Computed values

Si4Ge3Sn (R3m) by DFT (PBE) -> lattice constant a 4.051 Å, lattice constant c 39.65 Å
Ta2CrV2N5 (P3m1), C substituting for N (site 4 of 5), 6.67% C by DFT (PBEsol) -> lattice constant a 2.818 Å, lattice constant c 13.53 Å, mean distance from the doped site to its 6 nearest neighbours 2.134 Å, change in volume per atom 0.365 %
Ga4InSb5 (Cm, #8) by DFT (PBEsol) -> lattice constant a 7.579 Å, lattice constant b 4.399 Å, lattice constant c 18.06 Å, β of the conventional cell 98.00 °
thiospinel Co2NiS4, As_{S}, 12.5% As by DFT (PBEsol) -> lattice constant a 9.234 Å, mean distance from the doped site to its 4 nearest neighbours 2.372 Å, change in volume per atom 1.204 %